Pr2Co3Ge5 (space group Ibam) / r2SCAN meta-GGA (remark: 4f moments left out) / log moment slope with log volume: 2.91 / hydrostatic bulk modulus: 113 GPa
orthorhombic MnPd5Pt2 (space group Pbam, orthorhombic) / r2SCAN meta-GGA / nearest neighbours (Mn–Pd): 2.72 Å / nearest neighbours (Pd–Pt): 2.74 Å